1. YZnFeO6 in P312: DFT (r2SCAN) formation energy from the elements -1.67 eV per atom
2. Hf6Fe5Co intermetallic in Immm, #71: MACE-MPA-0 (machine-learned potential) formation energy from the elements -0.34 eV per atom
3. ordered CaNi2Al1.5Ga0.5 in C222, #21: DFT (LDA) (remark: doubtful: it includes the strain energy of another functional's geometry) formation energy from the elements -0.43 eV per atom
4. CoPTe in P2_1/c, #14: DFT (r2SCAN) (remark: doubtful: it includes the strain energy of another functional's geometry) formation energy from the elements -0.29 eV per atom